DFT results

Rb2WClI3Br2 (Cm) / HSE (remark: doubtful: it includes the strain energy of another functional's geometry) / mixing energy relative to Rb2WClBr5 and Rb2WClI5 in the I4mm structure -11.55 meV atom⁻¹